Cu₂AlGe₂Si₂BAs₈ [P-4] was studied in HSE, where its calculated band gap equals 0.67 eV. Ba₄Zr₃O₁₀ [I4/mmm] was studied in DD-RSH-CAM with spin-orbit coupling, where its calculated excess of the least direct gap over the band gap by DD-RSH-CAM equals 0.24 eV.